Calculated properties

1. Ir2Ti in Cmcm: SevenNet-0 (machine-learned potential) (remark: doubtful: it relaxed to a cell whose proportions differ from the given one's by over 8%) shear modulus (VRH average) 41.32 GPa, E_Hill 118.2 GPa, polycrystalline Poisson's ratio ν (Hill average) 0.430, v_L (polycrystal) 4.553 km s⁻¹, isotropic aggregate V_S 1.592 km s⁻¹, elastic Debye temperature θ_D 220.1 K
2. S6SnTaZr in Cm: r2SCAN+D3(BJ) volume per atom 21.9 Å³/atom
3. In3B3N4P2 in Amm2: vdW-DF-cx electronic density of states near the Fermi level (within about 0.4 eV) 0.179 states/eV per atom
4. NiS4W in P2/c: DFT (r2SCAN) electronic density of states near the Fermi level (within about 0.4 eV) 0.556 states/eV per atom